Simulation summary

Crystal & Symmetry & System & Functional & Frequency ω at which the normalized cumulative κL reaches 50% [cm⁻¹] & Frequency ω at which the normalized cumulative κL reaches 90% [cm⁻¹] \\
\hline
SrGa2(P2O7)2 & P-1 & at 600 K & r²SCAN & 93 & 378 \\